* (N2H5)(H2PO4) (P212121, no. 19): r²SCAN+rVV10 V_zz at the P nucleus -3.38 ×10²¹ V/m², P-site field-gradient asymmetry parameter 0.98
* Li17Ag3Sn6 (P31m), 119Sn Mössbauer spectrum: r²SCAN average Mössbauer isomer shift (IS) referenced to CaSnO3 or SnO2 1.85 mm/s
* ZnMnInS4 (Imma): r²SCAN magnetic polarization J 0.33 T, spin polarization ratio at the Fermi level 100 %
* Rb2KBiBr6 (P21/c, no. 14): r²SCAN+rVV10 enthalpy of formation -1.6 eV per atom
* Mg5Cu3 (P4/mmm, no. 123): r²SCAN reflectance at 450 nm 81 %, reflectance at 550 nm 79 %, reflectance at 633 nm 81 %, reflectance at 650 nm 80 %
* Hf2Co4Ga3 (C2/m, no. 12): r²SCAN electronic density of states at the Fermi level N(E_F) 0.32 per eV per atom
* Ca2Pt3Ge (R-3m, no. 166): r²SCAN per-atom electron population of the occupied Pt(5d) states 9.2, occupied Pt 5d band centre relative to E_F -3.58 eV, per-atom electron population of the occupied Ge(4s) states 1.5, occupied Ge 4s band centre relative to E_F -9.44 eV, per-atom electron population of the occupied Ge(4p) states 3.2, occupied Ge 4p band centre relative to E_F -4.07 eV
* NaPd6InO8 (Pm-3, no. 200): r²SCAN plasma frequency 1.10 eV, Fermi-surface rms average of v_F 1.81 ×10⁵ m/s, resistivity–mean free path product (ρλ) 80.0 ×10⁻¹⁶ Ω m²